Relaxed structures from a DFT study of the reaction O-H* + Al(OMe)3 → O-Al(OMe)2* + MeOH (first ligand exchange) on hydroxylated α-Al2O3(0001), with 15.3 bridging OH per nm²

They can include metastable forms, forms that only their symmetry keeps from distorting, and reference structures, such as a clean host or a free molecule. Many lattices were held, and may come from another functional. Learned potentials proposed many of the starting structures, and made any amorphous part.

A slab (50 Al, 3 C, 30 H and 87 O atoms), relaxed in r2SCAN+rVV10 with the first 35 atoms held:
170
Lattice="12.5758 0 0 -6.2879 10.891 0 0 0 25" pbc="T T F"
Al 0.001 0 6
Al 8.085 1.556 6
Al 3.594 3.112 6
Al -0.897 4.668 6
Al 7.187 6.224 6
Al 2.696 7.78 6
Al -1.796 9.335 6
O 11.002 0.59 6.137
O 1.299 1.069 6.137
O 3.871 1.453 6.137
O 6.511 2.146 6.137
O 9.383 2.625 6.137
O -0.621 3.009 6.137
O 2.019 3.702 6.137
O 4.892 4.181 6.137
O 7.464 4.565 6.137
O -2.472 5.258 6.137
O 0.401 5.737 6.137
O 2.972 6.121 6.137
O 5.612 6.814 6.137
O -4.091 7.293 6.137
O -1.519 7.677 6.137
O 1.121 8.369 6.137
O 3.994 8.848 6.137
O 6.565 9.233 6.137
O -3.37 9.925 6.137
O -0.498 10.404 6.137
O 2.074 10.788 6.137
Al 5.39 1.038 7.002
Al 0.899 2.594 7.002
Al 8.984 4.149 7.002
Al 4.492 5.705 7.002
Al 0.001 7.261 7.002
Al -4.49 8.817 7.002
Al 3.594 10.373 7.002
Al 2.695 0.517 7.279
Al 10.78 2.074 7.28
Al 6.292 3.631 7.278
Al 1.796 5.188 7.277
Al -2.695 6.742 7.279
Al 5.391 8.299 7.28
Al 0.899 9.854 7.277
O 4.277 0.067 8.277
O 6.789 0.559 8.275
O 9.6 0.931 8.276
O -0.213 1.623 8.279
O 2.296 2.121 8.28
O 5.11 2.489 8.276
O 7.87 3.178 8.279
O 10.38 3.67 8.274
O 0.62 4.045 8.284
O 3.378 4.732 8.276
O 5.888 5.225 8.278
O 8.698 5.599 8.278
O -1.116 6.29 8.276
O 1.397 6.781 8.274
O 4.206 7.152 8.278
O 6.97 7.846 8.279
O -3.095 8.339 8.276
O -0.284 8.712 8.275
O 2.48 9.401 8.276
O 4.992 9.893 8.277
O -4.773 10.269 8.279
Al 3.6 3.113 9.133
Al 2.693 7.779 9.147
Al -1.798 9.334 9.15
Al 0.002 0 9.152
Al 8.09 1.554 9.151
Al -0.905 4.666 9.151
Al 7.187 6.222 9.155
Al 5.398 1.033 9.603
Al 0.898 2.6 9.612
Al 8.977 4.15 9.61
Al 4.493 5.709 9.602
Al -0.008 7.269 9.601
Al -4.496 8.814 9.61
Al 3.594 10.368 9.609
O 3.864 1.669 10.44
O 8.364 0.119 10.458
O 11.19 0.475 10.463
O 1.117 0.971 10.467
O 6.7 2.031 10.46
O 9.2 2.517 10.46
O -0.625 3.233 10.455
O 2.221 3.604 10.493
O 4.701 4.078 10.47
O 7.458 4.786 10.465
O -2.289 5.141 10.465
O 0.198 5.635 10.451
O 2.962 6.317 10.46
O 5.8 6.7 10.461
O 8.299 7.184 10.462
O -1.523 7.903 10.457
O 1.309 8.256 10.451
O 3.808 8.731 10.457
O 6.566 9.459 10.465
O -3.186 9.812 10.463
O -0.683 10.296 10.46
Al 2.695 0.51 11.38
Al 10.782 2.072 11.382
Al 6.302 3.619 11.403
Al 1.748 5.207 11.361
Al -2.693 6.738 11.386
Al 5.394 8.293 11.404
Al 0.905 9.849 11.384
Al 12.554 0.015 11.724
Al 8.068 1.574 11.72
Al 3.61 3.084 11.675
Al -0.919 4.683 11.728
Al 7.166 6.239 11.725
Al 2.68 7.797 11.711
Al -1.815 9.354 11.717
O 5.131 2.646 12.542
O 0.644 4.227 12.538
H 4.06 5.281 12.527
O 4.221 7.315 12.526
O 6.942 0.439 12.598
H 4.831 0.605 12.635
O 9.61 1.1 12.563
O -0.416 1.547 12.615
O 2.484 2.021 12.627
H 0.335 2.167 12.607
O 7.672 3.097 12.62
O -2.036 3.55 12.61
H 8.421 3.718 12.647
O 6.016 5.115 12.591
O 8.708 5.763 12.561
O -1.324 6.21 12.618
O 1.562 6.658 12.575
H -0.565 6.819 12.645
O 6.771 7.762 12.624
O -2.942 8.224 12.603
O -0.275 8.877 12.56
O 2.27 9.312 12.62
O 5.137 9.779 12.601
O -4.762 10.454 12.568
O -2.215 10.883 12.615
O 3.306 4.66 12.718
H 7.531 8.37 12.65
H 3.031 9.919 12.653
H 7.324 0.163 13.436
H 2.924 1.681 13.414
H -1.649 3.274 13.446
H -2.553 7.936 13.433
H 5.472 9.465 13.445
H 9.769 1.366 13.469
H 5.193 2.888 13.483
H 0.816 4.278 13.497
H 6.277 4.832 13.473
H 8.875 5.996 13.475
H 1.864 6.551 13.491
H 4.264 7.317 13.489
H -0.105 9.134 13.467
H -4.603 10.709 13.478
Al 3.185 4.615 14.544
H 0.661 2.193 14.851
O 3.2 6.314 14.914
O 4.548 3.648 15.015
O 1.655 3.998 15.064
C 1.337 2.712 15.543
H 2.231 2.084 15.674
H 2.514 7.945 15.961
C 2.8 6.901 16.134
C 4.899 3.289 16.333
H 5.196 2.234 16.369
H 0.841 2.788 16.519
H 1.939 6.378 16.572
H 5.744 3.891 16.69
H 3.618 6.891 16.867
H 4.067 3.425 17.039

A slab (50 Al, 3 C, 30 H and 87 O atoms), relaxed in r2SCAN+rVV10 with the first 35 atoms held:
170
Lattice="12.5758 0 0 -6.2879 10.891 0 0 0 25" pbc="T T F"
Al 0.001 0 6
Al 8.085 1.556 6
Al 3.594 3.112 6
Al -0.897 4.668 6
Al 7.187 6.224 6
Al 2.696 7.78 6
Al -1.796 9.335 6
O 11.002 0.59 6.137
O 1.299 1.069 6.137
O 3.871 1.453 6.137
O 6.511 2.146 6.137
O 9.383 2.625 6.137
O -0.621 3.009 6.137
O 2.019 3.702 6.137
O 4.892 4.181 6.137
O 7.464 4.565 6.137
O -2.472 5.258 6.137
O 0.401 5.737 6.137
O 2.972 6.121 6.137
O 5.612 6.814 6.137
O -4.091 7.293 6.137
O -1.519 7.677 6.137
O 1.121 8.369 6.137
O 3.994 8.848 6.137
O 6.565 9.233 6.137
O -3.37 9.925 6.137
O -0.498 10.404 6.137
O 2.074 10.789 6.137
Al 5.391 1.038 7.002
Al 0.899 2.594 7.002
Al 8.984 4.149 7.002
Al 4.492 5.705 7.002
Al 0.001 7.261 7.002
Al -4.491 8.817 7.002
Al 3.594 10.373 7.002
Al 2.695 0.518 7.28
Al 10.78 2.074 7.28
Al 6.291 3.631 7.277
Al 1.796 5.188 7.276
Al -2.695 6.743 7.277
Al 5.391 8.299 7.282
Al 0.9 9.855 7.278
O 4.277 0.068 8.277
O 6.789 0.558 8.276
O 9.601 0.93 8.277
O -0.213 1.622 8.281
O 2.296 2.12 8.279
O 5.111 2.49 8.276
O 7.87 3.176 8.278
O 10.38 3.67 8.273
O 0.619 4.043 8.28
O 3.379 4.732 8.277
O 5.888 5.225 8.277
O 8.699 5.598 8.275
O -1.118 6.291 8.271
O 1.398 6.782 8.274
O 4.206 7.152 8.281
O 6.97 7.846 8.279
O -3.095 8.34 8.276
O -0.285 8.712 8.275
O 2.482 9.4 8.278
O 4.993 9.892 8.28
O -4.774 10.269 8.28
Al 3.6 3.111 9.132
Al -0.904 4.667 9.144
Al -1.799 9.337 9.15
Al 0.003 -0.001 9.158
Al 8.091 1.551 9.151
Al 7.189 6.222 9.15
Al 2.693 7.779 9.156
Al 5.395 1.034 9.605
Al 0.897 2.595 9.611
Al 8.979 4.146 9.607
Al 4.494 5.71 9.601
Al -0.008 7.273 9.597
Al -4.495 8.818 9.611
Al 3.597 10.365 9.613
O 3.861 1.673 10.44
O 0.189 5.633 10.431
O 8.365 0.117 10.459
O 11.192 0.475 10.465
O 1.118 0.97 10.472
O 6.701 2.031 10.46
O 9.201 2.516 10.46
O -0.622 3.232 10.456
O 2.217 3.608 10.483
O 4.703 4.081 10.473
O 7.463 4.786 10.459
O -2.291 5.14 10.462
O 2.962 6.318 10.464
O 5.802 6.698 10.462
O 8.301 7.184 10.459
O -1.522 7.903 10.457
O 1.31 8.254 10.455
O 3.807 8.728 10.468
O 6.568 9.458 10.47
O -3.186 9.815 10.466
O -0.682 10.297 10.46
Al 1.735 5.203 11.334
Al 2.697 0.516 11.403
Al 10.784 2.069 11.385
Al 6.306 3.62 11.398
Al -2.692 6.739 11.381
Al 5.394 8.293 11.408
Al 0.906 9.847 11.382
Al 12.557 0.017 11.731
Al 8.069 1.57 11.719
Al 3.603 3.091 11.675
Al -0.922 4.68 11.717
Al 7.174 6.242 11.714
Al 2.681 7.791 11.736
Al -1.816 9.356 11.716
O 5.132 2.646 12.529
O 0.641 4.233 12.544
H 4.041 5.318 12.471
O 1.544 6.646 12.544
O 4.225 7.314 12.54
O 6.943 0.437 12.603
H 4.826 0.606 12.643
O 9.61 1.098 12.563
O -0.419 1.546 12.624
O 2.473 2.032 12.614
H 0.331 2.167 12.646
O 7.677 3.095 12.621
O -2.035 3.552 12.611
H 8.435 3.706 12.644
O 6.044 5.109 12.595
O 8.713 5.763 12.558
O -1.318 6.21 12.612
H -0.573 6.838 12.612
O 6.773 7.759 12.624
O -2.943 8.221 12.599
O -0.276 8.874 12.563
O 2.265 9.312 12.624
O 5.134 9.779 12.597
O -4.762 10.453 12.581
O -2.214 10.878 12.618
O 3.316 4.681 12.703
H 7.526 8.376 12.655
H 3.03 9.914 12.657
H 7.34 0.154 13.431
H -1.631 3.265 13.435
H 6.405 4.811 13.436
H -2.555 7.941 13.433
H 9.774 1.358 13.47
H 2.863 1.844 13.477
H 5.158 2.776 13.486
H 0.777 4.503 13.472
H 8.884 6.008 13.468
H 1.567 6.414 13.483
H 4.368 7.213 13.493
H -0.112 9.153 13.464
H 5.439 9.476 13.456
H -4.599 10.738 13.481
Al 3.317 4.732 14.529
O 1.651 5.101 14.891
O 3.926 3.17 14.983
H 6.278 6.579 14.952
O 4.285 6.055 15.085
C 5.593 6.018 15.602
H 5.976 4.99 15.701
H 0.139 5.95 15.995
C 1.134 5.516 16.14
H 4.52 1.677 16.263
C 4 2.641 16.287
H 1.779 6.272 16.605
H 5.62 6.475 16.6
H 3 2.473 16.71
H 1.037 4.668 16.831
H 4.549 3.302 16.971

A slab (50 Al, 3 C, 30 H and 87 O atoms), relaxed in r2SCAN+rVV10 with the first 35 atoms held:
170
Lattice="12.5758 0 0 -6.2879 10.891 0 0 0 25" pbc="T T F"
Al 0.001 0 6
Al 8.085 1.556 6
Al 3.594 3.112 6
Al -0.897 4.668 6
Al 7.187 6.224 6
Al 2.696 7.78 6
Al -1.796 9.335 6
O 11.002 0.59 6.137
O 1.299 1.069 6.137
O 3.871 1.453 6.137
O 6.511 2.146 6.137
O 9.383 2.625 6.137
O -0.621 3.009 6.137
O 2.019 3.702 6.137
O 4.892 4.181 6.137
O 7.464 4.565 6.137
O -2.472 5.258 6.137
O 0.401 5.737 6.137
O 2.972 6.121 6.137
O 5.612 6.814 6.137
O -4.091 7.293 6.137
O -1.519 7.677 6.137
O 1.121 8.369 6.137
O 3.994 8.848 6.137
O 6.565 9.233 6.137
O -3.37 9.925 6.137
O -0.498 10.404 6.137
O 2.074 10.789 6.137
Al 5.391 1.038 7.002
Al 0.899 2.594 7.002
Al 8.984 4.149 7.002
Al 4.492 5.705 7.002
Al 0.001 7.261 7.002
Al -4.491 8.817 7.002
Al 3.594 10.373 7.002
Al 2.695 0.518 7.279
Al 10.78 2.075 7.28
Al 6.291 3.631 7.277
Al 1.796 5.188 7.277
Al -2.695 6.742 7.279
Al 5.391 8.299 7.28
Al 0.899 9.854 7.277
O 4.277 0.067 8.277
O 6.789 0.559 8.276
O 9.601 0.931 8.277
O -0.213 1.623 8.279
O 2.296 2.12 8.28
O 5.11 2.489 8.275
O 7.87 3.177 8.278
O 10.38 3.671 8.274
O 0.62 4.045 8.284
O 3.377 4.732 8.275
O 5.888 5.225 8.277
O 8.698 5.599 8.278
O -1.116 6.29 8.277
O 1.397 6.781 8.274
O 4.206 7.152 8.277
O 6.971 7.846 8.279
O -3.095 8.339 8.276
O -0.284 8.711 8.275
O 2.48 9.401 8.275
O 4.992 9.893 8.277
O -4.773 10.269 8.278
Al 3.6 3.113 9.132
Al 2.693 7.78 9.145
Al -1.798 9.334 9.15
Al 0.002 0 9.152
Al 8.09 1.554 9.151
Al -0.905 4.665 9.151
Al 7.187 6.223 9.155
Al 5.398 1.032 9.603
Al 0.898 2.6 9.612
Al 8.977 4.15 9.61
Al 4.493 5.709 9.602
Al -0.008 7.269 9.601
Al -4.495 8.814 9.609
Al 3.594 10.369 9.609
O 3.865 1.669 10.439
O 8.364 0.119 10.458
O 11.19 0.476 10.464
O 1.117 0.971 10.467
O 6.699 2.031 10.46
O 9.199 2.518 10.46
O -0.625 3.233 10.454
O 2.22 3.603 10.492
O 4.7 4.078 10.468
O 7.458 4.787 10.464
O -2.289 5.141 10.465
O 0.198 5.635 10.452
O 2.963 6.318 10.459
O 5.8 6.702 10.459
O 8.299 7.184 10.462
O -1.523 7.903 10.458
O 1.309 8.257 10.45
O 3.808 8.732 10.455
O 6.567 9.459 10.465
O -3.186 9.812 10.463
O -0.683 10.296 10.46
Al 2.695 0.51 11.379
Al 10.781 2.072 11.382
Al 6.301 3.619 11.402
Al 1.749 5.207 11.361
Al -2.693 6.738 11.386
Al 5.394 8.294 11.402
Al 0.905 9.85 11.384
Al 12.554 0.015 11.723
Al 8.067 1.575 11.72
Al 3.609 3.084 11.674
Al -0.919 4.683 11.729
Al 7.166 6.24 11.724
Al 2.679 7.797 11.708
Al -1.815 9.354 11.718
O 5.129 2.647 12.544
O 0.645 4.227 12.538
H 4.062 5.279 12.517
O 4.221 7.318 12.526
O 6.942 0.439 12.598
H 4.831 0.605 12.637
O 9.609 1.1 12.563
O -0.416 1.547 12.616
O 2.484 2.021 12.626
H 0.334 2.168 12.607
O 7.669 3.098 12.621
O -2.035 3.55 12.612
H 8.416 3.721 12.65
O 6.011 5.118 12.582
O 8.707 5.763 12.561
O -1.324 6.21 12.618
O 1.56 6.66 12.572
H -0.565 6.82 12.644
O 6.77 7.762 12.624
O -2.943 8.224 12.603
H 7.53 8.37 12.649
O -0.275 8.878 12.562
O 2.27 9.312 12.62
O 5.138 9.78 12.601
O -4.761 10.453 12.568
O -2.216 10.884 12.615
O 3.303 4.664 12.711
H 3.03 9.92 12.652
H 7.322 0.165 13.437
H 2.924 1.675 13.412
H -1.647 3.273 13.446
H -2.555 7.936 13.433
H 5.477 9.467 13.443
H 9.769 1.366 13.469
H 5.195 2.905 13.48
H 0.822 4.262 13.497
H 6.232 4.843 13.477
H 8.873 5.994 13.475
H 1.876 6.548 13.483
H 4.261 7.344 13.489
H -0.104 9.134 13.469
H -4.602 10.709 13.477
Al 3.191 4.641 14.54
H 0.772 2.13 14.853
O 3.165 6.337 14.915
O 4.605 3.736 14.988
O 1.68 3.98 15.058
C 1.397 2.695 15.557
H 2.312 2.11 15.739
H 2.128 7.918 15.725
C 2.582 6.968 16.035
H 6.13 3.118 16.217
C 5.161 3.626 16.279
H 0.858 2.773 16.51
H 1.801 6.347 16.492
H 5.326 4.612 16.734
H 3.34 7.19 16.797
H 4.516 3.044 16.952

A slab (50 Al, 3 C, 30 H and 87 O atoms), relaxed in r2SCAN+rVV10 with the first 35 atoms held:
170
Lattice="12.5758 0 0 -6.2879 10.891 0 0 0 25" pbc="T T F"
Al 0.001 0 6
Al 8.085 1.556 6
Al 3.594 3.112 6
Al -0.897 4.668 6
Al 7.187 6.224 6
Al 2.696 7.78 6
Al -1.796 9.335 6
O 11.002 0.59 6.137
O 1.299 1.069 6.137
O 3.871 1.453 6.137
O 6.511 2.146 6.137
O 9.383 2.625 6.137
O -0.621 3.009 6.137
O 2.019 3.702 6.137
O 4.892 4.181 6.137
O 7.464 4.565 6.137
O -2.472 5.258 6.137
O 0.401 5.737 6.137
O 2.972 6.121 6.137
O 5.612 6.814 6.137
O -4.091 7.293 6.137
O -1.519 7.677 6.137
O 1.121 8.369 6.137
O 3.994 8.848 6.137
O 6.565 9.233 6.137
O -3.37 9.925 6.137
O -0.498 10.404 6.137
O 2.074 10.789 6.137
Al 5.391 1.038 7.002
Al 0.899 2.594 7.002
Al 8.984 4.149 7.002
Al 4.492 5.705 7.002
Al 0.001 7.261 7.002
Al -4.491 8.817 7.002
Al 3.594 10.373 7.002
Al 2.696 0.517 7.279
Al 10.78 2.075 7.28
Al 6.291 3.631 7.277
Al 1.796 5.187 7.277
Al -2.695 6.743 7.278
Al 5.391 8.299 7.28
Al 0.899 9.855 7.277
O 4.277 0.067 8.276
O 6.789 0.559 8.276
O 9.6 0.931 8.277
O -0.214 1.624 8.28
O 2.295 2.12 8.279
O 5.111 2.489 8.274
O 7.87 3.177 8.279
O 10.381 3.669 8.275
O 0.617 4.044 8.28
O 3.379 4.733 8.278
O 5.887 5.223 8.279
O 8.698 5.598 8.278
O -1.117 6.291 8.273
O 1.4 6.781 8.277
O 4.205 7.152 8.278
O 6.971 7.846 8.277
O -3.094 8.338 8.275
O -0.284 8.711 8.275
O 2.481 9.402 8.276
O 4.992 9.894 8.278
O -4.773 10.268 8.276
Al 3.601 3.11 9.132
Al -0.904 4.667 9.146
Al 2.696 7.781 9.15
Al -1.799 9.336 9.15
Al 0.005 0 9.152
Al 8.088 1.554 9.152
Al 7.187 6.223 9.154
Al 5.395 1.034 9.606
Al 0.899 2.595 9.612
Al 8.975 4.148 9.612
Al 4.495 5.702 9.604
Al -0.008 7.271 9.599
Al -4.493 8.814 9.609
Al 3.594 10.372 9.608
O 3.861 1.668 10.437
O 0.194 5.633 10.439
O 8.364 0.118 10.461
O 11.188 0.476 10.467
O 1.113 0.962 10.46
O 6.7 2.031 10.461
O 9.202 2.517 10.462
O -0.615 3.234 10.467
O 2.21 3.617 10.48
O 4.695 4.067 10.474
O 7.455 4.786 10.465
O -2.29 5.139 10.464
O 2.975 6.322 10.474
O 5.799 6.707 10.45
O 8.298 7.182 10.462
O -1.522 7.9 10.458
O 1.311 8.257 10.453
O 3.806 8.735 10.46
O 6.567 9.457 10.462
O -3.187 9.81 10.463
O -0.682 10.295 10.459
Al 1.743 5.209 11.345
Al 2.693 0.507 11.402
Al 10.785 2.071 11.389
Al 6.303 3.624 11.414
Al -2.696 6.736 11.387
Al 5.396 8.293 11.381
Al 0.902 9.848 11.384
Al 12.555 0.016 11.721
Al 8.07 1.573 11.717
Al 3.589 3.078 11.671
Al -0.922 4.681 11.719
Al 7.167 6.236 11.724
Al 2.678 7.795 11.723
Al -1.818 9.349 11.715
O 5.118 2.646 12.543
O 6.008 5.12 12.548
H 4.054 5.259 12.54
O 1.553 6.653 12.546
O 6.942 0.438 12.603
O 9.61 1.097 12.567
O -0.414 1.542 12.625
O 2.439 2.009 12.555
H 0.35 2.145 12.639
O 7.66 3.082 12.625
O -2.03 3.549 12.617
O 0.64 4.254 12.586
O 8.71 5.758 12.557
O -1.317 6.21 12.615
H -0.571 6.836 12.62
O 4.221 7.313 12.557
O 6.765 7.76 12.622
O -2.946 8.217 12.598
O -0.275 8.875 12.563
O 2.272 9.312 12.628
O 5.141 9.77 12.603
O -4.772 10.437 12.577
O -2.223 10.864 12.616
H 4.811 0.595 12.651
H 8.39 3.722 12.679
O 3.299 4.639 12.728
H 7.522 8.373 12.651
H 3.027 9.928 12.654
H 7.337 0.16 13.435
H -1.616 3.26 13.435
H -2.57 7.937 13.436
H 5.536 9.486 13.433
H 9.762 1.376 13.471
H 2.753 1.942 13.475
H 5.331 2.662 13.478
H 0.727 4.633 13.473
H 5.982 4.995 13.507
H 8.87 5.968 13.477
H 1.656 6.439 13.49
H 4.365 7.579 13.467
H -0.124 9.16 13.466
H -4.592 10.741 13.468
Al 3.264 4.505 14.558
O 1.833 5.427 14.949
H 5.799 6.956 14.938
O 3.17 2.83 15
O 4.757 5.179 15.102
H 1.183 2.325 15.378
C 5.039 6.472 15.57
H 4.145 7.12 15.585
C 2.187 2.247 15.823
H 2.413 1.183 15.965
H 0.722 6.679 16.147
C 1.348 5.783 16.227
H 5.43 6.436 16.595
H 0.737 4.979 16.655
H 2.154 2.71 16.819
H 2.164 6.001 16.928

A slab (50 Al, 3 C, 30 H and 87 O atoms), relaxed in r2SCAN+rVV10 with the first 35 atoms held:
170
Lattice="12.5758 0 0 -6.2879 10.891 0 0 0 25" pbc="T T F"
Al 0.001 0 6
Al 8.085 1.556 6
Al 3.594 3.112 6
Al -0.897 4.668 6
Al 7.187 6.224 6
Al 2.696 7.78 6
Al -1.796 9.335 6
O 11.002 0.59 6.137
O 1.299 1.069 6.137
O 3.871 1.453 6.137
O 6.511 2.146 6.137
O 9.383 2.625 6.137
O -0.621 3.009 6.137
O 2.019 3.702 6.137
O 4.892 4.181 6.137
O 7.464 4.565 6.137
O -2.472 5.258 6.137
O 0.401 5.737 6.137
O 2.972 6.121 6.137
O 5.612 6.814 6.137
O -4.091 7.293 6.137
O -1.519 7.677 6.137
O 1.121 8.369 6.137
O 3.994 8.848 6.137
O 6.565 9.233 6.137
O -3.37 9.925 6.137
O -0.498 10.404 6.137
O 2.074 10.788 6.137
Al 5.39 1.038 7.002
Al 0.899 2.594 7.002
Al 8.984 4.149 7.002
Al 4.492 5.705 7.002
Al 0.001 7.261 7.002
Al -4.49 8.817 7.002
Al 3.594 10.373 7.002
Al 2.695 0.518 7.279
Al 10.78 2.073 7.28
Al 6.292 3.631 7.276
Al 1.797 5.188 7.277
Al -2.695 6.743 7.278
Al 5.391 8.299 7.281
Al 0.9 9.854 7.278
O 4.277 0.068 8.277
O 6.789 0.559 8.275
O 9.601 0.93 8.276
O -0.212 1.622 8.281
O 2.296 2.12 8.28
O 5.111 2.49 8.276
O 7.87 3.176 8.278
O 10.38 3.67 8.274
O 0.619 4.044 8.281
O 3.378 4.732 8.276
O 5.888 5.225 8.277
O 8.699 5.598 8.276
O -1.118 6.292 8.272
O 1.398 6.782 8.275
O 4.206 7.152 8.281
O 6.971 7.846 8.279
O -3.094 8.34 8.276
O -0.284 8.712 8.276
O 2.481 9.4 8.278
O 4.992 9.892 8.28
O -4.774 10.269 8.279
Al 3.6 3.112 9.133
Al -0.904 4.667 9.144
Al 8.091 1.552 9.151
Al 7.189 6.222 9.151
Al 2.693 7.779 9.156
Al -1.799 9.337 9.15
Al -6.285 10.89 9.157
Al 5.395 1.034 9.606
Al 0.898 2.594 9.612
Al 8.979 4.147 9.608
Al 4.494 5.71 9.601
Al -0.008 7.273 9.597
Al -4.494 8.818 9.611
Al 3.596 10.365 9.613
O 3.861 1.672 10.441
O 0.189 5.633 10.431
O 8.365 0.118 10.459
O 11.192 0.475 10.466
O 1.118 0.97 10.471
O 6.701 2.031 10.46
O 9.201 2.516 10.461
O -0.622 3.232 10.456
O 2.218 3.608 10.485
O 4.703 4.081 10.473
O 7.463 4.786 10.459
O -2.291 5.14 10.463
O 2.963 6.318 10.463
O 5.803 6.699 10.462
O 8.302 7.185 10.46
O -1.522 7.903 10.458
O 1.31 8.254 10.456
O 3.807 8.728 10.467
O 6.568 9.458 10.469
O -3.186 9.815 10.467
O -0.682 10.296 10.46
Al 1.736 5.204 11.334
Al 2.697 0.515 11.401
Al 10.785 2.07 11.386
Al 6.306 3.62 11.398
Al -2.692 6.738 11.381
Al 5.394 8.294 11.407
Al 0.906 9.846 11.383
Al 12.557 0.017 11.731
Al 8.069 1.571 11.719
Al 3.602 3.091 11.677
Al -0.921 4.68 11.718
Al 7.173 6.242 11.714
Al 2.682 7.792 11.736
Al -1.816 9.356 11.716
O 5.131 2.647 12.531
O 0.643 4.234 12.544
H 4.052 5.308 12.475
O 1.545 6.646 12.543
O 4.226 7.317 12.538
O 6.943 0.438 12.602
H 4.827 0.605 12.642
O 9.61 1.099 12.564
O -0.418 1.546 12.625
O 2.473 2.03 12.616
H 0.333 2.166 12.648
O 7.676 3.096 12.621
O -2.034 3.551 12.612
H 8.434 3.708 12.644
O 6.042 5.109 12.596
O 8.711 5.763 12.56
O -1.318 6.211 12.613
H -0.573 6.839 12.614
O 6.774 7.76 12.624
O -2.942 8.221 12.601
O -0.277 8.875 12.565
O 2.266 9.313 12.624
O 5.135 9.78 12.597
O -4.762 10.451 12.578
O -2.214 10.878 12.618
O 3.32 4.679 12.707
H 7.527 8.376 12.654
H 3.03 9.916 12.658
H 7.338 0.158 13.433
H -1.628 3.264 13.435
H 6.404 4.808 13.434
H -2.551 7.937 13.432
H 9.773 1.361 13.47
H 2.866 1.827 13.474
H 5.16 2.781 13.488
H 0.78 4.503 13.472
H 8.874 6.014 13.47
H 1.576 6.41 13.481
H 4.366 7.213 13.491
H -0.119 9.162 13.466
H 5.44 9.475 13.455
H -4.6 10.73 13.48
Al 3.323 4.739 14.534
O 1.655 5.099 14.891
O 3.953 3.189 15.002
H 6.26 6.644 14.961
O 4.278 6.076 15.08
C 5.584 6.062 15.603
H 5.99 5.04 15.69
H 0.166 6.069 15.925
C 1.132 5.586 16.11
H 4.626 1.767 16.325
C 4.048 2.697 16.321
H 1.806 6.322 16.567
H 5.598 6.507 16.607
H 3.056 2.479 16.74
H 0.97 4.771 16.826
H 4.549 3.408 16.993
